DFT results

| formula | symmetry | theory | result |
|---|---|---|---|
| Ba$_{2}$H$_{3}$I | P$\bar{3}$m1 | r2SCAN + SOC | spin-orbit-induced spin splitting in the valence band 0.00 meV; coefficient α of the SOC-induced valence-band spin splitting 0.00 eV Å; CB spin splitting 0.00 meV; spin-splitting coefficient α$_{CB}$ 0.00 eV Å |
| LiBe$_{4}$P$_{3}$ | R$\bar{3}$m | r2SCAN + SOC | spin-orbit-induced spin splitting in the valence band 0.00 meV; coefficient α of the SOC-induced valence-band spin splitting 0.00 eV Å; CB spin splitting 0.00 meV; spin-splitting coefficient α$_{CB}$ 0.00 eV Å |
| C$_{15}$H$_{18}$O$_{7}$ | P2$_{1}$ | r2SCAN + SOC | spin-orbit-induced spin splitting in the valence band 0.00 meV; CB spin splitting 0.00 meV |
| Rb$_{3}$HPo | Pm$\bar{3}$m | r2SCAN + SOC | spin-orbit-induced spin splitting in the valence band 0.00 meV; coefficient α of the SOC-induced valence-band spin splitting 0.00 eV Å; CB spin splitting 0.00 meV; spin-splitting coefficient α$_{CB}$ 0.00 eV Å |
| Sr$_{2}$OSe | P4/nmm | r2SCAN + SOC | spin-orbit-induced spin splitting in the valence band 0.00 meV; coefficient α of the SOC-induced valence-band spin splitting 0.00 eV Å; CB spin splitting 0.00 meV; spin-splitting coefficient α$_{CB}$ 0.00 eV Å |
| Bi$_{2}$ZnSe$_{4}$ | C2/m | r2SCAN + SOC | spin-orbit-induced spin splitting in the valence band 0.00 meV; coefficient α of the SOC-induced valence-band spin splitting 0.00 eV Å; CB spin splitting 0.00 meV; spin-splitting coefficient α$_{CB}$ 0.00 eV Å |
| barium bisulfide | P$\bar{3}$m1 | r2SCAN + SOC | spin-orbit-induced spin splitting in the valence band 0.00 meV; coefficient α of the SOC-induced valence-band spin splitting 0.00 eV Å; CB spin splitting 0.00 meV; spin-splitting coefficient α$_{CB}$ 0.00 eV Å |
| Tl$_{5}$GaCl$_{8}$ | F$\bar{4}$3m | r2SCAN + SOC | spin-orbit-induced spin splitting in the valence band 28 meV; CB spin splitting 0.00 meV; spin-splitting coefficient α$_{CB}$ 0.08 eV Å |
| CeHfTi$_{2}$O$_{8}$ | I$\bar{4}$ | r2SCAN + SOC | spin-orbit-induced spin splitting in the valence band 57 meV; CB spin splitting 35 meV |
| Pb$_{2}$HgF$_{6}$ | Immm | r2SCAN + SOC | spin-orbit-induced spin splitting in the valence band 0.00 meV; coefficient α of the SOC-induced valence-band spin splitting 0.00 eV Å; CB spin splitting 0.00 meV; spin-splitting coefficient α$_{CB}$ 0.00 eV Å |
| strontium aluminum niobate | Fm$\bar{3}$m | r2SCAN + SOC | spin-orbit-induced spin splitting in the valence band 0.00 meV; coefficient α of the SOC-induced valence-band spin splitting 0.00 eV Å; split-off gap in the conduction band 0.10 eV; CB spin splitting 0.00 meV; spin-splitting coefficient α$_{CB}$ 0.00 eV Å |
| Na2HgSiS4 | I-4 | r2SCAN + SOC | spin-orbit-induced spin splitting in the valence band 6 meV; coefficient α of the SOC-induced valence-band spin splitting 0.12 eV Å; CB spin splitting 0.00 meV |
| Sc$_{3}$TaO$_{7}$ | C222$_{1}$ | r2SCAN + SOC | spin-orbit-induced spin splitting in the valence band 0.00 meV; CB spin splitting 12 meV; spin-splitting coefficient α$_{CB}$ 0.17 eV Å |
| Cs2BeSiS4 | Fddd | r2SCAN + SOC | spin-orbit-induced spin splitting in the valence band 0.00 meV; coefficient α of the SOC-induced valence-band spin splitting 0.00 eV Å; CB spin splitting 0.00 meV; spin-splitting coefficient α$_{CB}$ 0.00 eV Å |
| C6H4N2O7 | P21 | r2SCAN + SOC | spin-orbit-induced spin splitting in the valence band 0.00 meV; CB spin splitting 0.00 meV |
| TlCaInCl6 | P-31c | r2SCAN + SOC | spin-orbit-induced spin splitting in the valence band 0.00 meV; coefficient α of the SOC-induced valence-band spin splitting 0.00 eV Å; CB spin splitting 0.00 meV; spin-splitting coefficient α$_{CB}$ 0.00 eV Å |